First-principles data

crystal	symmetry	case	theory	remark	result
In3GaPSb3	Pmm2, no. 25	+1.5% biaxial strain in the (001) plane	MACE-MPA-0 (machine-learned potential)	-	lowest q = 0 optical phonon frequency ν_opt (minus sign if imaginary) 43.41 cm⁻¹
Si2AsP	-	2D slab, +2% biaxial strain in its plane	hybrid DFT (HSE06)	doubtful	electron affinity (EA) 3.80 eV
rhombohedral antimony	R-3m, no. 166	-1.5% biaxial strain in the (0001) plane, other dimensions held	LDA+SOC	doubtful	DOS within ~0.2 eV of EF 0.098 states/eV per atom
TaMoSeTe3	-	sheet	rev-vdW-DF2	-	DOS within ~0.2 eV of EF 0.762 states/eV per atom